DFT-PBEsol run on D019 Ti3In, (0001) biaxial strain, ε = +0.5% finished: electronic DOS in a window of about ±0.2 eV centered on the Fermi energy = 0.992 states/eV per atom, strain-induced change in total energy = 0.107 meV atom⁻¹, mean in-plane stress σ_∥ (positive = tensile) = 1.146 GPa
DFT-PBEsol run on LuWF6 (Fm-3m, No. 225), fixed ScWF6 cell finished: electronic DOS in a window of about ±0.2 eV centered on the Fermi energy = 1.488 states/eV per atom, C11 = 375.7 GPa, C12 = 30.40 GPa, C44 = -17.07 GPa